DFT results

Q: What does PBE0-D3(BJ) give for the gas-phase reaction MoOBr2 → MoOBr + Br (remark: not checked against measurements)?
A: The enthalpy of reaction at 298 K is 368.3 kJ/mol and the Δ_rS(298 K, 1 bar) is 131 J/(mol K).

Q: What does DFT (r2SCAN) give for the basal 30° Shockley partial in AlN (P63mc) (Burgers vector 1/3⟨1-100⟩, line along ⟨11-20⟩, glide plane (0001), core structure: shuffle set, without the glide set's core column, dipole array with cores 14 Å apart) (remark: this method missed its lab check)?
A: The mean dislocation core energy difference from the lowest r2SCAN structure, averaged over Al and N cores is 0.734 eV/Å.

Q: What does r²SCAN+rVV10 give for the etch step (*O)3Si(OH) + HF(g) → (*O)2SiF(OH) + *OH (HF breaking the Si-O back bond) on trimethylsilylated amorphous SiO2 (2.1 OSi(CH3)3 nm⁻², 2.1 OH nm⁻²) (Si center with Si-O distances of 1.60, 1.61, 1.62 and 1.65 Å before reaction, 1.60 Å bond cleaved, 1.45 nm² simulation cell) (remark: one patch of a glass that a learned potential made; one site of one small amorphous model)?
A: The vacuum-referenced highest occupied eigenvalue of the slab prior to the step is -7.00 eV, the slab LUMO energy vs. vacuum before the reaction step is -1.40 eV, the transition-state shift in the cell's outward dipole moment, referenced to the surface before the step is 0.00 e Å and the Hirshfeld atomic charge q(Si) of the reacting atom at the TS is 0.55 e.

Task: estimate the ωB97M-V//PBE0-D3(BJ) result for the gas-phase reaction P(iPr)3 → PH(iPr)2 + propene (remark: not checked against measurements).
Answer: enthalpy of reaction at 298 K 89.8 kJ/mol, reaction Gibbs free energy at 298 K and 1 bar 33 kJ/mol, reaction Gibbs free energy at 500 K and 1 bar -5 kJ/mol and reaction Gibbs free energy at 700 K and 1 bar -43 kJ/mol

Task: estimate the r²SCAN+rVV10 result for one H2O molecule in porous organosilicate glass (SiCOH) with two methyl groups to three Si (modelled as Si27C18O45H54) (at one cell's bottleneck, centred 2.62 Å from the nearest atom of the undisturbed glass, closest contact H to H 2.50 Å) (remark: the glass is a bond-switching model; one of the path's saddles is unconfirmed, so the barrier may be too low).
Answer: jump distance 3.1 Å, maximum host-atom displacement between the endpoints of the migration step 0.2 Å, E_TS − E(shallower site) for that single hop at coarser settings 0.01 eV and diffusion barrier of that individual hop from its more stable site, with coarser settings 0.13 eV

Q: What does PBE0-D3(BJ)//ωB97X-D3(BJ) give for the gas-phase dissociative ionization e⁻ + Ir(EtCp)(C2H4)2 → Ir(EtCp)(C2H4) + C2H4⁺ + 2 e⁻ (remark: not checked against measurements)?
A: The minimum energy thermochemically required for the reaction at 0 K is 12.38 eV.

Q: What does HSE06 ΔSCF on r²SCAN+rVV10 geometries give for a Cl atom (bonded to Al; accepting 2 H bonds from O) of intact adsorbed AlMe2Cl on am-Al2O3 with a surface OH concentration of 7.2 per nm² (coverage 0.90 × 10¹⁴ cm⁻²) (remark: not checked against measurements; one small patch, and a learned potential made the glass; the surface is metastable, as it has a lower form; a bond of the surface opens)?
A: The core-level Cl 2p3/2 binding-energy shift (relative to Cl bonded to Al in gaseous AlMe2Cl) is -1.39 eV.

Q: What does B2GP-PLYP-D3(BJ)//ωB97X-D3(BJ) give for the electron-induced dipolar dissociation of gaseous IrCl3 into Cl⁻ and IrCl2⁺ (remark: not checked against measurements)?
A: The minimum energy thermochemically required for the reaction at 0 K is 8.87 eV.

Task: estimate the HSE06 on r²SCAN geometries result for a Zn atom (bonded to 4 O; 2.91 Å from the defect) at interstitial H (charge -1; as a hydroxyl; nearest metals Ga at 2.4 Å, Zn at 2.4 Å, Zn at 2.6 Å, Zn at 2.7 Å and Zn at 2.9 Å) in amorphous In-Ga-Zn-O (In:Ga:Zn = 2:1:2) (remark: such values missed their lab check; a learned potential made the glass; metals trap two of the electrons, and in HSE06 such forms are almost never as stable as charge +1; includes a lasting rearrangement of the glass).
Answer: ⁶⁷Zn NQCC (C_Q) -20.5 MHz

Q: What does PBE0-D3(BJ) give for the gas-phase reaction BiH2(NiPr2) → BiH3 + iPrN=CMe2 (remark: not checked against measurements)?
A: The enthalpy of reaction at 298 K is 37.0 kJ/mol and the entropy change of the reaction at 298 K and 1 bar is 172 J/(mol K).

Q: What does HSE06 on r²SCAN geometries give for a Zn atom (bonded to 4 O; 3.19 Å from the defect) at interstitial H (charge -1; as a hydroxyl; nearest metals Zn at 2.5 Å, Zn at 2.5 Å, Zn at 2.7 Å, In at 2.9 Å and Zn at 3.1 Å) in non-crystalline In-Zn oxide of metal composition In:Zn = 1:2 (remark: such values missed their lab check; a learned potential made the glass; it may ionize in a larger cell; metals trap two of the electrons, and in HSE06 such forms are almost never as stable as charge +1; includes a lasting rearrangement of the glass)?
A: The ⁶⁷Zn NQCC (C_Q) is 28.5 MHz.

Task: estimate the scalar-relativistic r²SCAN result for an isolated neutral Cl–Nb atom pair (lowest of the calculated electronic states).
Answer: ΔE from the lowest to the next-lowest electronic configuration found at R = 0.35 Å 0.09 eV, ΔE from the lowest to the next-lowest electronic configuration found at R = 0.4 Å 0.35 eV, ΔE from the lowest to the next-lowest electronic configuration found at R = 0.45 Å 0.45 eV, ΔE from the lowest to the next-lowest electronic configuration found at R = 0.5 Å 0.32 eV, ΔE from the lowest to the next-lowest electronic configuration found at R = 0.6 Å 0.37 eV and ΔE from the lowest to the next-lowest electronic configuration found at R = 0.7 Å 0.90 eV